gaseous TaH2Cl⁺, doublet, cation of: chlorodihydridotantalum by ωB97X-D3(BJ) → zero-point energy 0.382 eV
gaseous Ir(CO)3⁻, singlet, anion of: tricarbonyliridium by ωB97X-D3(BJ) → zero-point energy 0.631 eV, lowest harmonic wavenumber 30 cm-1, highest harmonic wavenumber 2056 cm-1
gaseous B(allyl)Me2⁺, doublet, cation of: (allyl)dimethylborane by ωB97X-D3(BJ) → zero-point energy 3.989 eV
gaseous Zn(OH)(acac), name: (acetylacetonato)(hydroxo)zinc by ωB97X-D3(BJ) → zero-point energy 3.444 eV
gaseous CuCl(OH2)⁻, doublet, in loosely held pieces, anion of: aquachlorocopper by ωB97X-D3(BJ) → zero-point energy 0.669 eV, lowest harmonic wavenumber 52 cm-1, highest harmonic wavenumber 3840 cm-1
gaseous SbH2Cl⁻, doublet, anion of: chlorodihydridoantimony by ωB97X-D3(BJ) → zero-point energy 0.344 eV
gaseous Ta(NtBu)(NH2)2⁺, singlet, cation of: diamido(tert-butylimido)tantalum by ωB97X-D3(BJ) → zero-point energy 4.876 eV
gaseous Sn(OAc), name: (acetato)tin by ωB97X-D3(BJ) → zero-point energy 1.392 eV, lowest harmonic wavenumber 51 cm-1, highest harmonic wavenumber 3195 cm-1
gaseous HfCl2(NMe2)2⁻, doublet, anion of: dichlorobis(dimethylamido)hafnium by ωB97X-D3(BJ) → zero-point energy 4.454 eV
gaseous Rh(allyl)⁻, doublet, anion of: (allyl)rhodium by ωB97X-D3(BJ) (remark: more diffuse functions might bind the anion more) → zero-point energy 1.894 eV
gaseous Co(CO)(NO)(CNMe), name: carbonyl(methyl isocyanide)(nitrosyl)cobalt by ωB97X-D3(BJ) → zero-point energy 1.706 eV
gaseous SiHMe⁺, doublet, cation of: hydrido(methyl)silicon by ωB97X-D3(BJ) → zero-point energy 1.145 eV, lowest harmonic wavenumber 154 cm-1, highest harmonic wavenumber 3182 cm-1
gaseous SiF2(NHtBu), name: (tert-butylamido)difluorosilicon by ωB97X-D3(BJ) → zero-point energy 3.955 eV
gaseous BH3(SMe2)⁺, doublet, cation of: (dimethyl sulfide)trihydridoboron by ωB97X-D3(BJ) → zero-point energy 2.862 eV
gaseous SiEtCl2⁺, singlet, cation of: dichloro(ethyl)silicon by ωB97X-D3(BJ) → zero-point energy 1.905 eV
gaseous Al(iBu)Cl2⁻, doublet, anion of: dichloro(isobutyl)aluminium by ωB97X-D3(BJ) → zero-point energy 3.380 eV
gaseous SnFI2⁻, singlet, anion of: fluorodiiodotin by ωB97X-D3(BJ) → zero-point energy 0.072 eV
gaseous MoH(CO)4⁺, singlet, cation of: tetracarbonylhydridomolybdenum by ωB97X-D3(BJ) → zero-point energy 1.124 eV
gaseous WOBr⁻, triplet, anion of: bromooxotungsten by ωB97X-D3(BJ) (remark: a ground state's spin is unsure) → zero-point energy 0.078 eV
gaseous CuEt⁻, doublet, anion of: ethylcopper by ωB97X-D3(BJ) → zero-point energy 1.708 eV, lowest harmonic wavenumber 186 cm-1, highest harmonic wavenumber 3078 cm-1
gaseous Rh(iPr-amd)⁺, doublet, cation of: (N,N'-diisopropylacetamidinato)rhodium by ωB97X-D3(BJ) → zero-point energy 6.667 eV
gaseous Rh(cod), name: (1,5-cyclooctadiene)rhodium by ωB97X-D3(BJ) → zero-point energy 4.968 eV
gaseous AsOBr⁻, doublet, anion of: bromooxoarsenic by ωB97X-D3(BJ) → zero-point energy 0.082 eV
gaseous ZrOI⁻, singlet, anion of: iodooxozirconium by ωB97X-D3(BJ) → zero-point energy 0.078 eV
gaseous MoBr2⁻, sextet, anion of: molybdenum dibromide by ωB97X-D3(BJ) → zero-point energy 0.033 eV
gaseous Zn(OH)(iPr-amd)⁻, doublet, anion of: (N,N'-diisopropylacetamidinato)(hydroxo)zinc by ωB97X-D3(BJ) (remark: the ion is at best metastable) → zero-point energy 6.971 eV
gaseous GeMe3(OSiH3), name: trimethyl(siloxy)germane by ωB97X-D3(BJ) → zero-point energy 3.820 eV
gaseous CF3SF5⁺, doublet, in loosely held pieces, cation of: trifluoromethylsulfur pentafluoride by ωB97X-D3(BJ) → zero-point energy 0.833 eV
gaseous BaS, name: barium monosulfide by ωB97X-D3(BJ) → zero-point energy 0.026 eV, harmonic wavenumber 426 cm-1
gaseous MoO2(OMe)⁺, singlet, cation of: methoxodioxomolybdenum by ωB97X-D3(BJ) → zero-point energy 1.329 eV, lowest harmonic wavenumber 33 cm-1, highest harmonic wavenumber 3203 cm-1
gaseous ZnBr⁻, singlet, anion of: zinc monobromide by ωB97X-D3(BJ) → zero-point energy 0.009 eV, harmonic wavenumber 149 cm-1
gaseous SiI(OMe)⁺, doublet, cation of: iodo(methoxo)silicon by ωB97X-D3(BJ) → zero-point energy 1.191 eV, lowest harmonic wavenumber 58 cm-1, highest harmonic wavenumber 3217 cm-1